{"compound": "monoclinic CaGeO3 (calcium metagermanate)", "space_group": "No. 15", "method": "Boltzmann equation in r²SCAN", "share of the lattice thermal conductivity that is tunnelling between modes in r2SCAN at 300 K [%]": 10.1, "ratio of the best direction's lattice thermal conductivity to the worst's at 300 K by the Boltzmann equation in r2SCAN": 1.72, "lattice thermal conductivity in its worst direction at 300 K by the Boltzmann equation in r2SCAN [W/(m K)]": 3.74, "mean width of the phonons, as a share of their frequency, in r2SCAN at 300 K [%]": 1.8, "mean lattice thermal conductivity at 300 K by the Boltzmann equation in r2SCAN [W/(m K)]": 4.92}
{"compound": "monoclinic NaTa3O8", "space_group": "No. 14", "method": "DFT-HSE06", "formation energy [eV/atom]": -2.86}